According to r²SCAN's harmonic phonons, O6 Pb1 Sr2 Zr1 (space group P21/c) has a zero-point shift of the gap at a fixed lattice, with r2SCAN's phonons of -416 meV and a shift of the gap at 300 K at a fixed lattice, with r2SCAN's phonons of -518 meV.